Simulation summary

[HSE06 hybrid DFT] orthorhombic InGa2AlSb4 (Amm2, #38): cell volume per atom = 31 A^3/atom
[HSE12] orthorhombic Rh2B (Pnnm, #58): cell volume per atom = 12 A^3/atom
[optPBE-vdW] cubic Nb3Pd (Pm-3n, #223): cell volume per atom = 18 A^3/atom
[DFT (PBEsol)] BaSn3Te4 (Pm-3m): cell volume per atom = 34 A^3/atom